DFT results

| Formula | Case | Functional | Shortest adsorbate-to-substrate Si–Mo bond distance [angstrom] | Shortest bond from adsorbate Si to surface Si [angstrom] |
|---|---|---|---|---|
| Si atom adsorbed on Mo(321) at a Si precoverage of 5.4 nm⁻² | 1.11 nm² cell | rev-vdW-DF2 | 2.49 | 2.56 |